First-principles data

We ran r²SCAN on dyscrasite (Ag3Sb) (space group #25) (under biaxial strain of +1.5% in the (001) plane, other dimensions fixed) and found that its mean density of states in a window of roughly ±0.2 eV centred on EF is 0.300 states/eV per atom, its average electron speed at the Fermi level is 9.117 10⁵ m/s, its strain energy Es is 4.834 meV per atom and its mean in-plane stress σ∥ (positive = tensile) is 2.501 GPa.